Computed values

Th₄Ca₂P₅ [P3̄m1, No. 164]
functional: r2SCAN
resistivity times mean free path: 25.2 10⁻¹⁶ Ω m²
resistivity times mean free path, along the best axis: 18.3 10⁻¹⁶ Ω m²
resistivity times mean free path, along the worst axis: 102.4 10⁻¹⁶ Ω m²
spin polarisation of the current, negative for the minority spin: 0.00 %

TaC [P6₃/mmc, No. 194]
functional: PBEsol
resistivity times mean free path: 24.0 10⁻¹⁶ Ω m²
resistivity times mean free path, along the best axis: 23.5 10⁻¹⁶ Ω m²
resistivity times mean free path, along the worst axis: 24.2 10⁻¹⁶ Ω m²
spin polarisation of the current, negative for the minority spin: 0.00 %

Y₃SrTe₄ [I4/mmm, No. 139]
functional: r2SCAN+rVV10
resistivity times mean free path: 18.9 10⁻¹⁶ Ω m²
resistivity times mean free path, along the best axis: 15.2 10⁻¹⁶ Ω m²
resistivity times mean free path, along the worst axis: 36.4 10⁻¹⁶ Ω m²
spin polarisation of the current, negative for the minority spin: 0.00 %

ZnIn22SnO32 [P-42m]
functional: r2SCAN+rVV10
resistivity times mean free path: 45.8 10⁻¹⁶ Ω m²
resistivity times mean free path, along the best axis: 44.8 10⁻¹⁶ Ω m²
resistivity times mean free path, along the worst axis: 46.4 10⁻¹⁶ Ω m²
spin polarisation of the current, negative for the minority spin: 0.00 %

Zr₄Hf₂CsAs₃Te₆ [C2/m, No. 12]
functional: PBEsol
resistivity times mean free path: 31.0 10⁻¹⁶ Ω m²
resistivity times mean free path, along the best axis: 20.7 10⁻¹⁶ Ω m²
spin polarisation of the current, negative for the minority spin: 0.00 %
ratio of the middle to the lowest plasma frequency: 10.7

Al₅Co₄Fe₄Si₃ [P4̄3m, No. 215]
functional: r2SCAN
resistivity times mean free path: 24.2 10⁻¹⁶ Ω m²
resistivity times mean free path, along the best axis: 24.2 10⁻¹⁶ Ω m²
resistivity times mean free path, along the worst axis: 24.2 10⁻¹⁶ Ω m²
spin polarisation of the current, negative for the minority spin: 0.00 %

CaLuHf2N4 [Imma]
functional: r2SCAN
resistivity times mean free path: 18.2 10⁻¹⁶ Ω m²
resistivity times mean free path, along the best axis: 17.4 10⁻¹⁶ Ω m²
resistivity times mean free path, along the worst axis: 19.8 10⁻¹⁶ Ω m²
spin polarisation of the current, negative for the minority spin: 0.00 %

InHf₃N [Cmcm, No. 63]
functional: r2SCAN
resistivity times mean free path: 17.2 10⁻¹⁶ Ω m²
resistivity times mean free path, along the best axis: 9.4 10⁻¹⁶ Ω m²
resistivity times mean free path, along the worst axis: 41.8 10⁻¹⁶ Ω m²
spin polarisation of the current, negative for the minority spin: 0.00 %

Y₆C₂O₂N [P3̄m1, No. 164]
functional: r2SCAN
resistivity times mean free path: 27.4 10⁻¹⁶ Ω m²
resistivity times mean free path, along the best axis: 20.1 10⁻¹⁶ Ω m²
resistivity times mean free path, along the worst axis: 96.9 10⁻¹⁶ Ω m²
spin polarisation of the current, negative for the minority spin: 1 %

Mg2CoH6 [Fm-3m]
functional: r2SCAN
resistivity times mean free path: 23.2 10⁻¹⁶ Ω m²
resistivity times mean free path, along the best axis: 23.2 10⁻¹⁶ Ω m²
resistivity times mean free path, along the worst axis: 23.2 10⁻¹⁶ Ω m²
spin polarisation of the current, negative for the minority spin: 29 %

AlZn₂CuPd₂ [Pmc2₁, No. 26]
functional: r2SCAN
resistivity times mean free path: 9.6 10⁻¹⁶ Ω m²
resistivity times mean free path, along the best axis: 9.0 10⁻¹⁶ Ω m²
resistivity times mean free path, along the worst axis: 10.1 10⁻¹⁶ Ω m²
spin polarisation of the current, negative for the minority spin: 0.00 %

Zr₂ScMgN₄ [I4̄m2, No. 119]
functional: r2SCAN
resistivity times mean free path: 17.5 10⁻¹⁶ Ω m²
resistivity times mean free path, along the best axis: 16.1 10⁻¹⁶ Ω m²
resistivity times mean free path, along the worst axis: 21.0 10⁻¹⁶ Ω m²
spin polarisation of the current, negative for the minority spin: 0.00 %

Cd₅Mg₃SbN [P4mm, No. 99]
functional: r2SCAN
resistivity times mean free path: 25.9 10⁻¹⁶ Ω m²
resistivity times mean free path, along the best axis: 17.3 10⁻¹⁶ Ω m²
spin polarisation of the current, negative for the minority spin: 0.00 %

PtNiLiSb [P4/nmm, No. 129]
functional: PBEsol
resistivity times mean free path: 10.5 10⁻¹⁶ Ω m²
resistivity times mean free path, along the best axis: 7.9 10⁻¹⁶ Ω m²
resistivity times mean free path, along the worst axis: 12.6 10⁻¹⁶ Ω m²
spin polarisation of the current, negative for the minority spin: 0.00 %
ratio of the highest to the lowest plasma frequency: 1.31

Ta₁₄Zn₁₉Te₁₈S₄ [P4̄m2, No. 115]
functional: r2SCAN
resistivity times mean free path: 73.7 10⁻¹⁶ Ω m²
resistivity times mean free path, along the best axis: 49.2 10⁻¹⁶ Ω m²
spin polarisation of the current, negative for the minority spin: 0.00 %

PbCuOSe [P4/nmm]
functional: r2SCAN
resistivity times mean free path: 22.2 10⁻¹⁶ Ω m²
resistivity times mean free path, along the best axis: 15.9 10⁻¹⁶ Ω m²
resistivity times mean free path, along the worst axis: 102.2 10⁻¹⁶ Ω m²
spin polarisation of the current, negative for the minority spin: 0.00 %

RhAlSr₂O₆ [Fm3̄m, No. 225]
functional: r2SCAN
resistivity times mean free path: 29.8 10⁻¹⁶ Ω m²
resistivity times mean free path, along the best axis: 29.8 10⁻¹⁶ Ω m²
resistivity times mean free path, along the worst axis: 29.8 10⁻¹⁶ Ω m²
spin polarisation of the current, negative for the minority spin: 0.00 %

Cs7GaAs2 [Immm]
functional: r2SCAN
resistivity times mean free path: 75.9 10⁻¹⁶ Ω m²
resistivity times mean free path, along the best axis: 46.1 10⁻¹⁶ Ω m²
resistivity times mean free path, along the worst axis: 129.8 10⁻¹⁶ Ω m²
spin polarisation of the current, negative for the minority spin: 0.00 %

Cu11CoIn4S16 [P-4m2]
functional: r2SCAN+rVV10
resistivity times mean free path: 21.5 10⁻¹⁶ Ω m²
resistivity times mean free path, along the best axis: 20.9 10⁻¹⁶ Ω m²
resistivity times mean free path, along the worst axis: 21.9 10⁻¹⁶ Ω m²
spin polarisation of the current, negative for the minority spin: 33 %

Ag₃Mn [Pm3̄m, No. 221]
functional: r2SCAN
resistivity times mean free path: 10.3 10⁻¹⁶ Ω m²
resistivity times mean free path, along the best axis: 10.3 10⁻¹⁶ Ω m²
resistivity times mean free path, along the worst axis: 10.3 10⁻¹⁶ Ω m²
spin polarisation of the current, negative for the minority spin: 0.00 %

Mg2IrAg [Fm-3m]
functional: r2SCAN
resistivity times mean free path: 11.0 10⁻¹⁶ Ω m²
resistivity times mean free path, along the best axis: 11.0 10⁻¹⁶ Ω m²
resistivity times mean free path, along the worst axis: 11.0 10⁻¹⁶ Ω m²
spin polarisation of the current, negative for the minority spin: 0.00 %

Mn₂NTe [P4/nmm, No. 129]
functional: r2SCAN
resistivity times mean free path: 32.0 10⁻¹⁶ Ω m²
resistivity times mean free path, along the best axis: 21.5 10⁻¹⁶ Ω m²
spin polarisation of the current, negative for the minority spin: -5 %

Sn₂Ca₅Ge₂Te₃ [P4/mmm, No. 123]
functional: r2SCAN
resistivity times mean free path: 35.9 10⁻¹⁶ Ω m²
resistivity times mean free path, along the best axis: 24.5 10⁻¹⁶ Ω m²
resistivity times mean free path, along the worst axis: 535.8 10⁻¹⁶ Ω m²
spin polarisation of the current, negative for the minority spin: 0.00 %

MoKO₃ [Pm3̄m, No. 221]
functional: r2SCAN
resistivity times mean free path: 14.1 10⁻¹⁶ Ω m²
resistivity times mean free path, along the best axis: 14.1 10⁻¹⁶ Ω m²
resistivity times mean free path, along the worst axis: 14.1 10⁻¹⁶ Ω m²
spin polarisation of the current, negative for the minority spin: 4 %